Crystal  System  Method  Remark  Ti 2p3/2 core-electron binding energy (CEBE) from E_F on a scale anchored to one measured line [eV]
bare TiN (100) substrate  surface Ti atom (bonded to 5 N, and to N of the adsorbate; 0.2 Å above the adsorbate-free surface's top heavy atom) beside the adsorbed product of the step Hf(NEtMe)4 → Hf(NEtMe)3* + NEtMe*, surface coverage 0.86 nm⁻²  PBEsol ΔSCF on r2SCAN+rVV10 geometries  its lab check passed, but had no case like this; its calibration, in a metal, may not carry over; the product may have lower forms  455.17
clean (001) face of TiSi₂ in the C54 structure  surface Ti atom (bonded to 4 Si, and to 2 O and Ru of the adsorbate; level with the adsorbate-free surface's top heavy atom) beside reacted RuO4 (split into O3Ru (on Si and Ti) and O (on Si and Ti)), surface coverage 0.64 nm⁻²  PBEsol ΔSCF on r2SCAN+rVV10 geometries  its lab check passed, but had no case like this; the thin slab distorts; the surface is metastable, as it has a lower form; its calibration, in a metal, may not carry over; other products may be lower  454.27